Simulation summary

O impurity in a Σ3 [11̄0](112) symmetric tilt boundary of FCC Cu, solute coverage of 1.6 nm⁻²; r2SCAN (remark: this method missed its lab check); segregation energy from its most stable site in bulk Cu (negative if bound) (most stable site) -0.76 eV